First-principles data

Compound & Space group & System & Theory & Remark & Result \\
\hline
β-Si$_3$N$_4$(0001) covered with NH$_2$ (6.0 nm⁻²) and NH (6.0 nm⁻²) & - & band of the Hf-N stretch of N bonded to two C and Hf (mixed with the skeletal bend at N bonded to two C and Hf; one mode per cell) at the reacting site after the step N-Hf(NH2)(NMe2)2* + NH3 → N-Hf(NH2)2(NMe2)* + HNMe2 (earlier: Hf(NMe2)4 binds at N-H and loses NMe2 as HNMe2, then NH3 replaces the grafted group's NMe2 with NH2, releasing HNMe2), 1.5 nm² supercell & PBEsol & not checked against measurements; another conformer than in r2SCAN+rVV10; the product may have lower forms; less sure, as it couples to atoms that were held & I$_{IR}$ per cell (E ⊥ surface) 0.4 km/mol \\
hexagonal germanium dioxide & - & F replacing O next to a Ge vacancy, charge 0, spin 1/2, about C1 symmetry, nucleus: O with 1 Ge at 1.77 Å, with the most spin & DD-PBE0 on HSE06 geometries & - & isotropic part of the ¹⁷O hyperfine tensor -42.9 MHz; ¹⁷O anisotropic hfi parameter (A∥ − a)/2 -139 MHz; ¹⁷O nuclear quadrupole coupling e²Qq/h -14.9 MHz; atomic spin population (Voronoi partitioning) 0.968 electrons \\
bare cubic TaN(100), distorted & - & C atom (bonded to 3 H and O) of intact adsorbed SiMe3(OMe), coverage 0.65 per nm² & PBEsol ΔSCF on r2SCAN+rVV10 geometries & not checked against measurements; the thin slab distorts; the surface is metastable, as it has a lower form; the slab is probably too thin, so it may be 0.4 eV off; at best metastable, as a reacted form is lower & core-level C 1s binding-energy shift (relative to C bonded to 3 H and O in gaseous SiMe3(OMe), after adding the adsorbate-free surface's work function) -1.25 eV \\
bare (111) face of Cu$_2$O & - & C atom (bonded to 3 H and N; one of 6 alike) of intact adsorbed HfCp(NMe2)3, 0.81 nm⁻² coverage & HSE06 ΔSCF on r2SCAN+rVV10 geometries & not checked against measurements; another termination may be more stable; the surface is metastable, as it has a lower form; partly dissociated, with a bond stretched by over 18% & ΔBE(C 1s) vs. C bonded to 3 H and 1 N in HfCp(NMe2)3(g) -0.49 eV \\
amorphous Ga2O3 & - & Ga atom (bonded to 5 O; 3.58 Å from the defect) at an O vacancy holding one H (charge +1; as H on metal; the missing O was bonded to 3 Ga; nearest metals Ga at 1.9 Å, Ga at 2.0 Å, Ga at 2.4 Å, Ga at 2.8 Å and Ga at 3.6 Å) & LAK on r2SCAN geometries & such values missed their lab check; a learned potential made the glass; the sign means little, as η is near 1 & C_Q (e²qQ/h) of ⁷¹Ga 19.8 MHz \\
dissociation of an isolated TiF$_4$(C$_2$H$_4$) molecule into TiF$_3$(C$_2$H$_4$) and F⁻ upon capture of a free electron & - & - & CCSD(T)//ωB97X-D3(BJ) & not checked against measurements; some of this molecule's thresholds have a large triples correction & 0 K thermochemical limit for the reaction 2.03 eV \\
reaction AlH3(N(CH3)3)* → AlH3* + N(CH3)3* on Al-terminated Al3Ta(110) precovered with 5.7 I per nm² & - & 1.4 nm² surface supercell & optB88-vdW//rev-vdW-DF2 & the same calculation in rev-vdW-DF2 missed its lab check on clean surfaces' barriers; the layer rearranges into a higher form than its reference, and a lower one may exist; an adsorbed state may be short-lived; the surface itself rearranges; only an estimate, as no saddle converged & energy barrier for the surface reaction from the adsorbed initial state 1.25 eV \\
reaction CoCp2* → Co(cyclo[CCHCHCHCH])(Cp)* + H* on Co/Si-terminated CoSi(100) precovered with 2.6 N(CH3)2 per nm² & - & 1.56 nm² surface supercell & harmonic transition-state theory on r2SCAN+rVV10//rev-vdW-DF2 & the same calculation in rev-vdW-DF2 missed its lab check on clean surfaces' barriers; any barrier to entering the layer is left out; the slab's lower magnetic state isn't used; may be too fast, as any rise to the separated fragments isn't counted & log10 of the reactive sticking probability at 300 °C, assuming no blocking by the layer 0.0 \\
carbon & Fd$\bar{3}$m & Nb at a substitutional site, q = -1, S = 1, ~T$_d$ & DD-PBE0 on HSE06 geometries & - & N↑ − N↓ summed over all C atoms 0.77 electrons; N↑ − N↓ summed over all Nb atoms 1.23 electrons \\
transfer of one hydrogen atom from AlH(CH$_3$)$_2$* to the surface, leaving Al(CH$_3$)$_2$*, on I-modified Al$_3$Sc(111) (Al/Sc-terminated, 5.2 preadsorbed I/nm²) & - & 1.16 nm² surface supercell & optB88-vdW//rev-vdW-DF2 & this method puts whole depositions too far uphill; an adsorbed state may be short-lived; the layer rearranges into a higher form than its reference, and a lower one may exist & ΔE$_{rxn}$ (species adsorbed separately) -0.22 eV \\
excess fluorine atom in a-TiN & - & energetically most favourable site in one cell, with titanium neighbours 2.06, 2.13 and 2.13 Å away, ZPVE omitted & r2SCAN & not checked against measurements; the glass itself settled at a site, which makes this unsure; a most stable site has a host atom moved to another place, and a lower one may have been missed; a learned potential made the glass & lowest site solution energy per atom referenced to gaseous F$_2$ -5.23 eV \\
monoclinic hafnium oxide & - & Lu replacing Hf next to Cu at an interstitial site, most stable configuration of each charge state & DD-r2SCAN & the supercell may bias an open shell's anisotropy; not checked against measurements & lowest principal elastic dipole moment at charge +1 and E$_F$ = E$_v$ (positive sign: defect expands the lattice) 7.0 eV; elastic dipole tensor, middle principal component, q = +1, E$_F$ at VBM, positive if the defect expands the lattice 14.0 eV; largest principal value of the elastic dipole tensor in charge state +1 with the Fermi level at the VBM (positive for lattice expansion) 21.5 eV \\
purple plague & Fm$\bar{3}$m & Mo replacing Al, Δμ$_i$ ≤ 0 and vacancy E$_f$ ≥ 0 as the only bounds on the rich limits, no limits from other compounds & r2SCAN & not checked against measurements; may not be converged with the cell's size & solution energy of Mo under Au-rich conditions, relative to bulk Mo 1.97 eV; solution energy of Mo under Al-rich conditions, relative to bulk Mo 2.70 eV \\
rock-salt magnesium oxide & - & B replacing Mg next to Na replacing Mg, charge +1, spin 1/2, about C1 symmetry, nucleus: O with 4 Mg at 2.02 to 2.15 Å and 1 Na at 2.27 Å, with the most spin & HSE06 & - & principal component of A(¹⁷O) with the smallest absolute value 79.3 MHz; ¹⁷O principal hyperfine coupling constant (middle by magnitude) 79.7 MHz; ¹⁷O A-tensor eigenvalue of largest magnitude -270 MHz; core contribution to the ¹⁷O Fermi contact term 97.5 MHz \\
reaction Cu(hfac)2(g) → Cu(s) + 11/2 C(s) + 5/2 CF4(g) + 2 CO2(g) + 2 HF(g) & - & hfac: hexafluoroacetylacetonate & rev-vdW-DF2 & this method missed its lab check, putting depositions too far uphill & electronic contribution to the reaction energy -4.89 eV; Δ$_r$G at 200 °C, p$_i$ = 1 bar for every gas -8.80 eV; Δ$_r$G at 300 °C, p$_i$ = 1 bar for every gas -9.55 eV; Δ$_r$G at 400 °C, p$_i$ = 1 bar for every gas -10.29 eV \\
TiN(111) with 1 ML O in the next-layer N positions and H on one third of the O & - & band of the symmetric C-H stretch of CH3 bonded to Si (3 modes per cell) at the reacting site after the step O-H* + SiMe3(NMe2) → O-SiMe3* + HNMe2, 0.9 nm² supercell & rev-vdW-DF2 & an idealized termination; the product may have lower forms & mean bond length ⟨r⟩ of the stretching bonds 1.103 Å \\